Computed values

Crystal	Space group	System	Functional	Remark	Result
SbScSr	#129	neutral vacancy on the Sr sublattice, 24-atom cell, chemical potentials of the pure elements	GGA-PBEsol	-	ΔEf 1.7 eV
rock-salt lanthanum monosulphide	-	neutral vacancy on the La sublattice, 32-site supercell, μ_S at the S-rich limit	PET-MAD-S 1.6 (machine-learned potential)	-	ΔEf -2.4 eV
Fe₃LaTa₂(110) slab	#123	4.3 Å slab	AM05	-	near-Fermi-level density of states (DOS, window half-width ≈ 0.2 eV) 1.131 states/eV per atom; spin polarization around the Fermi energy -30.56 %; largest local spin magnetic moment μ_spin 1.696 μ_B
As₃CoMn₃Ru₂(010) slab	#38	16.5 Å slab	PBEsol+DMFT	-	largest lasting magnetic moment of any d shell in the paramagnetic regime 3.776 μ_B; maximum equal-time d-shell moment 3.882 μ_B
Sc4Al3N7	Cm	neutral Sc vacancy (site 2 of 4), 42-atom cell, from the pure elements	r2SCAN+rVV10	-	ΔEf 9.6 eV
ClF₂NaSn(010) slab	#11	9.9 Å slab	r²SCAN	doubtful: it includes the strain energy of another functional's geometry	surface energy per unit area 0.2 J m⁻²
AgCu3	P4/mmm	(110) surface, 5.7 Å film	PET-OMAD-S (machine-learned potential)	-	surface energy per unit area 1.6 J m⁻²
BaBiPdSb	#11	neutral vacancy on the Ba sublattice, 32-atom cell, chemical potentials of the pure elements	HSE	doubtful: it includes the strain energy of another functional's geometry	ΔEf 3.6 eV
silicon monophosphide	#160	-	LDA	-	CBM effective mass 0.30 m_e
Pt₂Rh₅	#139	neutral vacancy on the Rh sublattice (site 3 of 3), 35-site supercell, μ_Rh at the Rh-rich limit	r²SCAN	-	ΔEf 1.9 eV
CeAu4Zn2	I4/mmm	-	r²SCAN	-	atomic volume 19 Å3/atom
Hf₂N₂O(100) slab	#12	4.4 Å slab	r²SCAN	-	computed E_gap 1.9 eV